Crystal & Symmetry & System & measured & Method & Calculated lowest direct band-gap energy E_dir [eV] \\
\hline
tetragonal AlBaInTe4 & P4/nbm, No. 125 & - & - & vdW-DF3-opt1 & 1.011 \\
MgO & P63mc & (11-20) surface, 8.1 Å film & bulk MgO (magnesia, Fm-3m): band gap = 7.8 eV & HSE06 & 4.449 \\
Ag2HgGeSe4 & I-42m & (100) surface, 5.9 Å film & - & r2SCAN & 1.452 \\
orthorhombic AcBr2I & Cmcm, No. 63 & - & - & LDA & 2.792 \\